At the r2SCAN+rVV10 level, C3H8CaNO7P (space group P21) shows a bulk modulus of 38 GPa.